Calculated properties

According to r2SCAN+rVV10, one Fe atom on substrate-free graphene with a V$_{6}$ hole (one C6 ring removed) and one H attached to each of its 6 rim atoms (activated state for permeation through the membrane) (remark: the spin state depends on the k-mesh; the top is a crossing of two electronic states) has a Hirshfeld spin population of Fe, N↑ − N↓ of 2.44 μ_B and a total magnetic moment of 2 μ_B.